DFT results

PBEsol predicts that a (11-20) slab of RbYS<sub>2</sub> (R-3m) (film 8.2 angstroms in thickness) has an ionization potential of 4.5 eV.

PBE gives a (001) slab of GaSb (Pa-3) (film 11.3 angstroms in thickness) (remark: doubtful) a D(E) averaged from about 0.2 eV below to about 0.2 eV above E<sub>F</sub> of 0.067 states/eV per atom.

revPBE predicts that AlB<sub>2</sub>N<sub>3</sub> (Cmc2<sub>1</sub>) (remark: doubtful: it includes the strain energy of another functional's geometry) has an enthalpy of formation of -1.0 eV/atom.

r²SCAN+D3(BJ) gives a (010) slab of Ga<sub>2</sub>AlAs<sub>3</sub> (Imm2) (film 18.1 angstroms in thickness) (remark: doubtful: it includes the strain energy of another functional's geometry) a surface energy γ of 0.9 J m-2.

RPBE gives a (0001) slab of InCu<sub>3</sub>O<sub>2</sub> (R-3m) (film 13.1 angstroms in thickness) an electron affinity of 3.7 eV.

PBEsol gives the (010) surface of ZnSnAsP (Cc) (4.1 Å film) an ionization potential of 5.2 eV.

PBE gives a (010) slab of RbRu<sub>2</sub>Ge<sub>2</sub> (Fddd) (film 8.0 angstroms in thickness) a workfunction of 3.5 eV.

r²SCAN predicts that a (001) slab of MnMoO<sub>4</sub> (P2/c) (film 4.7 angstroms in thickness) (remark: not the ground state) has a maximum site-projected spin moment of 3.115 μ_B.

r²SCAN+rVV10 gives a sheet of GeSb2S2Te2 (R3m) (1 layer) (remark: doubtful) an ionization potential of 4.4 eV.

PBE predicts that a (110) thin film of CsCl (t ≈ 8 Å, outermost Cs atoms replaced with Ag) has an ionization potential of 6.9 eV.

r²SCAN+rVV10 gives a (100) slab of Ni<sub>2</sub>Cu<sub>3</sub> (C2/m) (film 3.6 angstroms in thickness) a D(E) averaged from about 0.2 eV below to about 0.2 eV above E<sub>F</sub> of 1.034 states/eV per atom.

PBE+D3(BJ) predicts that TaW<sub>2</sub>ZrSeS<sub>7</sub> (Pm) has an enthalpy of formation of -1.0 eV/atom.